Calculated properties

crystal & symmetry & case & theory & remark & magnetic moment [μB per atom] \\
\hline
FeMnNi$_5$Pt & P4/mmm, no. 123 & - & optB88-vdW & - & 1.21 \\
BiMn2VO7 & Cm & -1% biaxial strain in the (001) plane & PBE+U & - & 0.73 \\
ErMo$_2$Nb & P2/m, no. 10 & - & PBEsol & - & 0.68 \\
Ca$_2$MnO$_8$Ti$_2$ & C2/m, no. 12 & +1% biaxial strain parallel to (001) & r2SCANh & - & 0.23 \\
HfO$_6$RuSr$_2$ & I4/m, no. 87 & -1% biaxial strain parallel to (100) & PBEsol & - & 0.20 \\
CrF3 & R-3c & +2.4% biaxial strain in the (0001) plane & PBE & - & 0.75 \\
CrHfNO & R3m, no. 160 & - & LDA & - & 0.25 \\
BaFe$_3$O$_7$Y & Cmm2, no. 35 & - & r2SCAN & - & 0.42 \\
Co$_3$Fe$_2$Pt$_3$ & Fmmm, no. 69 & in the Fe$_2$Co$_3$Ni$_3$ lattice & PBEsol & - & 1.20 \\
Co$_2$Cu & P$\bar{3}$m1, no. 164 & - & PBEsol & - & 1.03 \\
Fe$_2$PdRu & P4/mmm, no. 123 & at 2 GPa & PBEsol & doubtful & 0.00 \\
Ag$_3$CdNiSe$_4$ & P$\bar{4}$3m, no. 215 & +1% axial strain in the [001] direction & SCAN & - & 0.14 \\
FeNbTe2Se2 & P-6m2 & - & PBEsol & - & 0.30 \\
Eu$_3$Pd$_6$Sn$_5$ & Pmmn, no. 59 & - & PBE+U & - & 1.52 \\
MnO$_6$PbTi$_2$ & P4/mmm, no. 123 & - & PBEsol & - & 0.50 \\
CoNi$_2$O$_6$Te & R3, no. 146 & - & AM05+U & - & 0.30 \\